Calculated properties

- otherwise bare Si(001)-2×1 with one Ge atom in the nearest like top site that isn't bonded to the site, reaction SiH3* → SiH2* + H* (decomposition of an adsorbed fragment; the group's H moves to a surface Si atom that is three or more bonds from its site, and its Si atom bonds to a surface Ge atom that is two bonds from its site) at the two atoms of one dimer (Si-SiH3 and Si-H), periodic surface cell, 2.36 nm²: r2SCAN+rVV10 zero-point correction to the reaction energy 0.01 eV
- Si(111) with a monolayer of H (one on each outermost Si atom), etch step (*Si)Si(OH)3 + H2O(g) → *SiH + Si(OH)4(g) (H2O breaking the last Si-Si back bond; once the site has reacted with 2 H2O), supercell cross-section 1.15 nm²: r2SCAN+rVV10 (remark: may include the relief of strain in an etched pit) zero-point correction to the reaction energy (from the separated reactants to the separated products) 0.00 eV